Simulation summary

triclinic Rb2CoMnBr6 [P-1]
functional: r²SCAN+U+rVV10
net moment: 0.20 μB per atom

tetragonal Ni5SbP [P4/mmm]
functional: r²SCAN
net moment: 0.05 μB per atom

tetragonal Sc3In2Al [P4/mmm]
functional: r²SCAN
net moment: 0.00 μB per atom

MgFeTiO4 [P4122]
functional: r²SCAN+U
net moment: 0.00 μB per atom

tetragonal Zr2TiPd [P4/mmm]
functional: r²SCAN
net moment: 0.00 μB per atom

tetragonal NiPd6Pt [P4/mmm]
functional: r²SCAN
net moment: 0.44 μB per atom

tetragonal VMn5Ga4 [P4/mmm]
functional: r²SCAN
net moment: 0.81 μB per atom

cubic MgCr5Se8 [F-43m]
functional: r²SCAN
net moment: 1.14 μB per atom

juangodoyite Na2Cu(CO3)2
functional: r²SCAN
net moment: 0.09 μB per atom

rhombohedral ZnMoF6 [R-3]
functional: r²SCAN+U
net moment: 0.25 μB per atom

orthorhombic RbGdZnSe3 [Cmcm]
functional: r²SCAN+rVV10
net moment: 0.00 μB per atom

monoclinic Ac2NpPuN6 [P2_1/c]
functional: r²SCAN
net moment: 0.10 μB per atom